Computed values

formula & system & method & remark & result \\
\hline
Pd5B2 contact to AlGaSb2 (001) & - & r2SCAN & - & interfacial energy σ -0.02 J m⁻² \\
Ta3Co in contact with a-ZrO2 & - & r2SCAN & a learned potential made the glass; this method failed a lab check: effective work function on HfO₂ & effective work function 4.010 eV \\
film of TaVO5 (101) (Pnma) on MgB9N (10-11) (R-3m) & - & r2SCAN+rVV10 with HSE06 band edges & - & hole barrier from TaVO5 into MgB9N -2.97 eV; electron barrier from MgB9N into TaVO5 -1.83 eV \\
Pt (110) (Fm-3m)/Lu2SiO5 (11-1) (C2/c) junction & - & r2SCAN+rVV10 & - & smallest cross-interface atomic separation 2.03 angstrom; interface dipole potential 1.38 eV \\
Ni2Si on Si(110), with segregated P & - & r2SCAN & - & interfacial energy σ 0.93 J m⁻² \\
PtSi(110)/Si0.5Ge0.5(111) interface with P substituted for Ge or Si & at a coverage of 0.63 × 10¹⁴ atoms cm⁻² & r2SCAN & the reference site may not be converged; an idealized interface; this method failed its lab check & dopant energy at the interface relative to that in bulk Si0.5Ge0.5 -0.97 eV; dopant energy at the interface relative to that in bulk PtSi -1.90 eV \\
Ta2Si on 6H-SiC(0001) & - & r2SCAN & - & interfacial energy σ 2.13 J m⁻² \\
NiTiO3 (0001) (R-3) contacted by Ag (111) (Fm-3m) & - & r2SCAN+rVV10 with HSE06 band edges & this method failed a lab check: a barrier's change between two metals on one substrate & n-type Schottky barrier height 1.73 eV; p-type Schottky barrier height 2.43 eV \\
CoAl (110)–MgSiN2 (010) interface & - & r2SCAN+rVV10 & this method failed its lab check & work of separation 1.92 J m⁻²; work of adhesion (capped at twice the metal surface energy) 1.92 J m⁻²; contact angle 106 deg \\
VPd2 contact to diamond (110) & - & r2SCAN & - & interfacial energy σ 3.83 J m⁻² \\
ZrO2 (111) (Fm-3m)/CoSi2 (111) (Fm-3m) junction & - & r2SCAN+rVV10 & it rests on a soft mode; this method missed its lab check & out-of-plane static dielectric constant of the film 37.4 \\
MoO2 (100) (P2_1/c)/Ba2MgWO6 (111) (Fm-3m) junction & - & r2SCAN+rVV10 & - & smallest cross-interface atomic separation 2.03 angstrom; interface dipole potential 1.70 eV \\
largely disordered Sc3Cd in contact with a-ZrO2, interfacial oxygen 2 nm⁻² & - & r2SCAN & a learned potential made the glass & Φm,vac (separated metal slab) 3.268 eV; unrelaxed work of adhesion 4.398 J m⁻² \\
NiSb (10-10) (P6_3/mmc)/MoO2 (100) (P4_2/mnm) junction & - & r2SCAN+rVV10 & - & work of separation 0.60 J m⁻²; smallest cross-interface atomic separation 2.08 angstrom; contact potential difference Φ(NiSb) − Φ(MoO2) -1.56 eV \\
La2SiO5 (010) (P2_1/c)/CuBS2 (110) (I-42d) junction & - & r2SCAN+rVV10 & - & work of separation 0.71 J m⁻²; smallest cross-interface atomic separation 1.42 angstrom; interface dipole potential -0.84 eV \\
interface of Ba0.5Pb0.5ZrO3 with Ba0.5Pb0.5Hf0.75Ge0.25O3, strained to Ba0.5Pb0.5Hf0.75Ge0.25O3 (001) & - & a dielectric-dependent hybrid + SOC & - & hole barrier from Ba0.5Pb0.5ZrO3 into Ba0.5Pb0.5Hf0.75Ge0.25O3 0.283 eV; calculated energy gap of Ba0.5Pb0.5ZrO3 4.165 eV; calculated energy gap of Ba0.5Pb0.5Hf0.75Ge0.25O3 4.385 eV \\
Pm-3m ScF3(100) on Pm-3m SrTiO3(100) & - & r2SCAN+rVV10 with HSE06 band edges & - & hole barrier from ScF3 into SrTiO3 -3.43 eV; electron barrier from SrTiO3 into ScF3 2.02 eV \\
Fm-3m ZrO2(111), distorted by relaxation, on graphene & - & r2SCAN+rVV10 & it rests on a soft mode; an idealized interface; this method failed its lab check & reciprocal of the relaxed-ion interface capacitance per unit area 10.6 m²/F; interface contribution to EOT (relaxed ions) 3.7 angstrom \\
a-Al0.9Y0.1O0.91N0.39 on 4H-SiC & - & dielectric-dependent PBE0 & a learned potential made the glass & calculated electronic band gap of the insulating layer 5.250 eV \\
film of B6As (10-11) (R-3m) on Si (110) (Fd-3m) & - & r2SCAN+rVV10 with HSE06 band edges & - & hole barrier from B6As into Si -1.31 eV; electron barrier from Si into B6As 0.96 eV \\
Fe (110)–polar orthorhombic hafnia-structured ZrO2 (110) interface & - & r2SCAN+rVV10 with HSE06 band edges & - & n-type Schottky barrier height 1.84 eV \\
Cr (110)–Nb2O5 (111) interface & - & r2SCAN+rVV10 & this method failed a lab check: a work of adhesion's change between two substrates & work of separation 2.05 J m⁻²; work of adhesion (capped at twice the metal surface energy) 2.05 J m⁻²; contact angle 110 deg \\
Pt3Zn contact to c-BN (001) & - & r2SCAN & - & interfacial energy σ 4.18 J m⁻² \\
a-Lu0.8Hf0.2O1.6 on Ge & - & r2SCAN with hybrid band edges & a learned potential made the glass; this method failed its lab check & conduction-band offset ΔEc (Lu0.8Hf0.2O1.6 relative to Ge) 2.73 eV; valence-band offset ΔEv (barrier for holes) 2.466 eV \\